Task: estimate the r²SCAN result for the MgSc₂O(101̄3) surface in P6₃/mmc.
Answer: E_surf 1.08 J m-2

Q: What does vdW-DF3-opt2 give for the TaTe₅(041) surface in Cmcm?
A: The E_surf is 0.21 J m-2.

Task: estimate the r²SCAN result for the CsCl-type CdNd(110) surface.
Answer: E_surf 0.88 J m-2

Task: estimate the r2SCAN+rVV10 result for the Ga₅CuSe₈(001) surface in P4̄2m.
Answer: E_surf 0.39 J m-2

Task: estimate the r²SCAN result for the RuNbTa₂(110) surface in Fm3̄m.
Answer: E_surf 2.67 J m-2

Q: What does r²SCAN give for the GaAuBa(100) surface in P2₁3?
A: The E_surf is 0.77 J m-2.

Task: estimate the RPBE result for the Al₄Co₂Fe(112) surface in I4/mmm.
Answer: E_surf 1.90 J m-2

Q: What does r²SCAN give for the (10-11) surface of InSnO2 in R-3m?
A: The E_surf is 0.66 J m-2.

Task: estimate the r²SCAN result for the (20-21) surface of Ti3MoIr2 in P-3m1.
Answer: E_surf 3.00 J m-2

Q: What does r²SCAN give for the PdNa₂S₂(010) surface in Cmc2₁?
A: The E_surf is 0.58 J m-2.

Q: What does r²SCAN give for the Hf₃P(001) surface in P4₂/n?
A: The E_surf is 2.06 J m-2.

Q: What does r²SCAN give for the (100) surface of PbMg12Cd3Te16 in I-43m?
A: The E_surf is 0.57 J m-2.

Q: What does r²SCAN give for the W₂Nb₃B₆(101) surface in Cmmm?
A: The E_surf is 2.70 J m-2.

Q: What does r²SCAN give for the (100) surface of HgGa2O4 in Fd-3m (remark: may be polar)?
A: The E_surf is 1.18 J m-2.

Task: estimate the r²SCAN result for the Ga₃IrTi₂(101̄0) surface in P6₃/mmc.
Answer: E_surf 1.38 J m-2

Q: What does r²SCAN give for the NiCoV₆(100) surface in Pm3̄ (spin polarisation off)?
A: The E_surf is 3.09 J m-2.